DFT results

crystal; system; method; remark; thermochemical onset at 0 K [eV]
ion-pair production in the gas phase (e + InH2F → InH2⁺ + F⁻ + e); -; r2SCAN-D4//ωB97X-D3(BJ); not checked against measurements; 8.56
gas-phase ion-pair formation e⁻ + SiF(NMe2)3 → SiF(NMe2)2⁺ + NMe2⁻ + e⁻; -; PBE0-D3(BJ)//ωB97X-D3(BJ); not checked against measurements; 9.65
gas-phase ion-pair formation e⁻ + In(acac) → In⁺ + acac⁻ + e⁻; acac: acetylacetonato; B2GP-PLYP-D3(BJ)//ωB97X-D3(BJ); not checked against measurements; 6.96
the gas-phase dissociative ionization e⁻ + CoMe → Co⁺ + CH3 + 2 e⁻; -; CCSD(T)//ωB97X-D3(BJ); "not checked against measurements; spin-contaminated"; 9.95
gas-phase dissociative electron attachment e⁻ + InMe(PH3) → In(PH3)⁻ + CH3; -; r2SCAN-D4//ωB97X-D3(BJ); not checked against measurements; 1.48
Bi(SiH3)⁺ + SiH3 + 2e⁻ channel in electron ionization of gas-phase Bi(SiH3)2; -; r2SCAN-D4//ωB97X-D3(BJ); not checked against measurements; 9.59
the gas-phase dissociative electron attachment e⁻ + GaMe(NMe2)2 → Ga(NMe2)2⁻ + CH3; -; B2GP-PLYP-D3(BJ)//ωB97X-D3(BJ); not checked against measurements; 1.66
CoCl⁺ + NH2 + 2e⁻ channel in electron ionization of gas-phase CoCl(NH2); -; CCSD(T)//ωB97X-D3(BJ); not checked against measurements; 12.16
gas-phase ion-pair formation e⁻ + InCl2(OEt) → InCl(OEt)⁺ + Cl⁻ + e⁻; -; CCSD(T)//ωB97X-D3(BJ); not checked against measurements; 7.76
gas-phase ion-pair formation e⁻ + SiCl3(dmp) → SiCl3⁻ + dmp⁺ (rearranged) + e⁻; dmp: 3-dimethylaminopropyl; r2SCAN-D4//ωB97X-D3(BJ); not checked against measurements; 6.01
gas-phase ion-pair formation e⁻ + HMe-amd → CH3NHCNCH3⁺ + CH3⁻ + e⁻; parent molecule: N,N'-dimethylacetamidine; ωB97M-V//ωB97X-D3(BJ); not checked against measurements; 9.42
gas-phase ion-pair formation e⁻ + Zr(OMe)4 → Zr(OMe)3⁺ + OCH3⁻ + e⁻; -; B2GP-PLYP-D3(BJ)//ωB97X-D3(BJ); not checked against measurements; 9.23
dissociative electron attachment to gas-phase Cu(PF3) giving PF3⁻ and Cu; -; ωB97M-V//ωB97X-D3(BJ); not checked against measurements; 0.62
gas-phase ion-pair formation e⁻ + B(NHMe)3 → B(NHMe)2⁺ + NHMe⁻ + e⁻; -; PBE0-D3(BJ)//ωB97X-D3(BJ); not checked against measurements; 10.05
gas-phase ion-pair formation e⁻ + ZnMe2(PH3) → ZnMe(PH3)⁺ + CH3⁻ + e⁻; -; CCSD(T)//ωB97X-D3(BJ); not checked against measurements; 8.43
the gas-phase ion-pair formation e⁻ + Rh(C2H4)2 → Rh(C2H4)⁻ + C2H4⁺ + e⁻; -; r2SCAN-D4//ωB97X-D3(BJ); not checked against measurements; 11.16
the gas-phase dissociative ionization e⁻ + ZrCl(NH2)3 → Zr(NH2)3 + Cl⁺ + 2 e⁻; -; B2GP-PLYP-D3(BJ)//ωB97X-D3(BJ); not checked against measurements; 18.16
gas-phase electron-impact dissociative ionization TiF4(AsH3) + e⁻ → AsH3⁺ + TiF4 + 2e⁻; -; r2SCAN-D4//ωB97X-D3(BJ); not checked against measurements; 9.85
gas-phase dissociative ionization e⁻ + As2 → As⁺ + As + 2 e⁻; parent molecule: diarsenic; B2GP-PLYP-D3(BJ)//ωB97X-D3(BJ); "this method's mean absolute error is over its lab check's limit; an atom's spin-orbit lowering may be too small"; 13.54
gas-phase electron-impact dissociative ionization AlCl2(NSi2H6) + e⁻ → AlCl(NSi2H6)⁺ (rearranged) + Cl + 2e⁻; -; CCSD(T)//ωB97X-D3(BJ); not checked against measurements; 11.88
gas-phase dissociative ionization e⁻ + i-C4H10 → iPr⁺ + CH3 + 2 e⁻; parent molecule: isobutane; ωB97M-V//ωB97X-D3(BJ); -; 10.93
the gas-phase dissociative ionization e⁻ + HfCpH2 → HfH2 + Cp⁺ + 2 e⁻; -; CCSD(T)//ωB97X-D3(BJ); not checked against measurements; 13.19
gas-phase electron-impact dissociative ionization SeH(SiH3) + e⁻ → SiH3⁺ + SeH + 2e⁻; -; ωB97M-V//ωB97X-D3(BJ); not checked against measurements; 11.18
ion-pair production in the gas phase (e + C2F5CN → CF3⁺ + CF2CN⁻ + e); parent molecule: pentafluoropropionitrile; CCSD(T)//ωB97X-D3(BJ); not checked against measurements; 10.85
the gas-phase dissociative ionization e⁻ + AlCl2(NHMe) → AlCl(NHMe)⁺ + Cl + 2 e⁻; -; r2SCAN-D4//ωB97X-D3(BJ); not checked against measurements; 12.33
electron-induced fragmentation of gas-phase AuO into O⁺, a neutral gold atom and 2 outgoing electrons; -; CCSD(T)//ωB97X-D3(BJ); "not checked against measurements; includes a large, rough spin-orbit shift"; 15.69
CF3⁻ + GeH fragmentation channel in DEA to gaseous GeH(CF3); -; B2GP-PLYP-D3(BJ)//ωB97X-D3(BJ); not checked against measurements; 0.99
gas-phase ion-pair formation e⁻ + TiF4(NMe3) → TiF4⁻ + NMe3⁺ + e⁻; -; B2GP-PLYP-D3(BJ)//ωB97X-D3(BJ); not checked against measurements; 7.11
dissociative electron capture by gaseous ZrH2Cl2 to give ZrHCl2⁻ and atomic hydrogen; -; B2GP-PLYP-D3(BJ)//ωB97X-D3(BJ); "not checked against measurements; a ground state's spin is unsure"; 1.70
gas-phase dissociative ionization e⁻ + SeH(iPr) → SeH⁺ + iPr + 2 e⁻; -; PBE0-D3(BJ)//ωB97X-D3(BJ); not checked against measurements; 12.28
the gas-phase dissociative electron attachment e⁻ + TeS → Te + S⁻; -; PBE0-D3(BJ)//ωB97X-D3(BJ); not checked against measurements; 1.34
gas-phase dissociative electron attachment e⁻ + GaMe(SiMe3) → GaMe + SiMe3⁻; -; r2SCAN-D4//ωB97X-D3(BJ); not checked against measurements; 0.62